| compound | space group | system | experiment | theory | remark | result |
|---|---|---|---|---|---|---|
| In2Ga4As5Sb | P3m1 | neutral As monovacancy (site 1 of 5), supercell size: 36 atoms, reference: pure elements | - | r²SCAN | doubtful | formation enthalpy 3.59 eV |
| AlTaO4 | C2/m | (0 0 1)-oriented surface, 6.1 Å thick film | - | GGA-PBEsol | - | average nearest-neighbor distance 1.864 Å; height difference between the highest and lowest nuclei in the film 4.599 Å; shortest interatomic distance d_min 1.795 Å |
| AuCuSn2 | P-3m1 | (11-20) surface, 6.5 Å film | - | GGA-PBE | - | average nearest-neighbor distance 2.687 Å; height difference between the highest and lowest nuclei in the film 4.314 Å; shortest interatomic distance d_min 2.638 Å |
| D019 Mg3Sn | - | - | - | r2SCAN+SOC | - | N(E) within ~0.2 eV of EF 0.418 states/eV per atom |
| PbBrI | R3m | 2D form, 1L | - | HSE06@PBE | - | computed band gap Eg 3.49 eV |
| GaAl5AsP5 | Pmm2 | neutral Al-on-P antisite (next to 2 Al and 2 Ga), 24-atom cell | - | r²SCAN | doubtful: the moment doesn't fit the electron count, so bands are partly filled on this k-mesh | M_tot per cell 1.333 μB; maximum spin magnetic moment on a single atom 0.137 μB |
| GaTe | - | S dopant on a Te site in a sheet, sublattice concentration 1/18 | - | GGA-PBEsol | - | electron affinity (EA) 3.84 eV |
| Co | Fm-3m | (111) surface, 6.1 Å film | Co (Fm-3m): mean surface energy 2.282 J/m² (high temperature, near melting point) | EAM (force field) | - | E_surf 1.95 J m⁻² |